First-principles data

orthorhombic ordered W₀.₇₅Mo₀.₂₅S₀.₅Te₁.₅ (space group Pmm2), Nb on the W site (site 3 of 3), 1 out of 6 by hybrid DFT (HSE06) (remark: doubtful: it includes the strain energy of another functional's geometry) -> substitution energy E_sub -1.08 eV
tetragonal Pb₇SeTe₆ (space group I4/mmm), neutral missing Te atom (site 3 of 3), 28-atom supercell, referenced to the pure elements by WC (remark: doubtful: it includes the strain energy of another functional's geometry) -> E_form 2.10 eV
cubic RhCo₇ (space group Fm3̄m) by DFT (r2SCAN) -> cell length a 7.146 Å
SnGe6Si (space group Cm), neutral Sn vacancy (next to 2 Ge and 2 Si), 32-atom cell, from the pure elements by hybrid DFT (HSE06) (remark: doubtful: it includes the strain energy of another functional's geometry) -> E_form 3.21 eV
hexagonal Sr₂Au₃Al₆(101̄0) surface (space group P6̄2m), film 6.9 angstroms in thickness by vdW-DF2 -> computed E_gap 0.00 eV
Rb2CdFCl3 (space group Immm), Ba substituting for Rb, 1 in 10 by DFT (r2SCAN) -> substitution energy E_sub -0.73 eV
orthorhombic La₂Fe₄AsPN₂ (space group Amm2) by DFT (r2SCAN) -> average bond length from As to its 6 closest atoms 2.505 Å
HfNbMn2 (space group P4/mmm), (110) surface, 8.7 Å film by MVS (remark: doubtful) -> WF 4.43 eV